Computed values

A substitutional Re impurity at the Ga site in GaN (charge +2, spin 1, about C3v symmetry, nucleus: Ga with 4 N at 1.92 to 2.02 Å, 3.25 Å from the atom with the most spin, mean of 6 alike) was studied in DD-PBE0 on HSE06 geometries, where its ⁶⁹Ga quadrupole coupling constant equals 28.3 MHz and its spin-up minus spin-down electron count in the atom's Voronoi cell equals 0.015 electrons.
A defect pair of a Cu monovacancy and interstitial F in Al2Cu (I4/mcm) was studied in LAK + defect scattering theory (remark: not checked against measurements; only metastable, as the same atoms are lower as a pair), where its isotropic average of the dilute-limit defect resistivity per at.% equals 8.27 μΩ cm per at.%.
Within HSE06 ΔSCF on r²SCAN geometries, a Ga atom (with a share of the trapped electrons; neighbours O at 1.91, 1.92, 2.10 and 2.17 Å; nearest metal Ga at 2.40 Å; 4.66 Å from the defect) at interstitial H (charge -1; as a hydroxyl; nearest metals Ga at 2.3 Å, Ga at 2.4 Å, Ga at 2.4 Å, Zn at 2.7 Å and Ga at 3.1 Å) in amorphous gallium zinc oxide with an atomic Ga:Zn ratio of 5:1 (remark: not checked against measurements; a learned potential made the glass; metals trap two of the electrons; includes a lasting rearrangement of the glass; without the cell's charged background, about 0.2 eV higher per unit of positive charge) is found to have a ΔEB(Ga 2p) with respect to the pristine-film Ga average of -0.48 eV.
O-deficient site (V_O) with 2 F added, close to the monoclinic HfO2(001)/a-SiO2 interface (0.6 Å into the amorphous SiO2 from interface 1) was studied in DFT (r2SCAN) (remark: one site in one model; not checked against measurements), where its binding energy (positive if bound) relative to 2 separate atoms of interstitial F 4.7 Å into the amorphous SiO2 (Fermi level at the VBM of monoclinic HfO2) equals 4.48 eV, its binding energy (positive if bound) relative to 2 separate atoms of interstitial F 4.7 Å into the amorphous SiO2 (Fermi level at mid-gap of monoclinic HfO2) equals 4.03 eV and its binding energy (positive if bound) relative to 2 separate atoms of interstitial F 4.7 Å into the amorphous SiO2 (Fermi level at the CBM of monoclinic HfO2) equals 1.66 eV.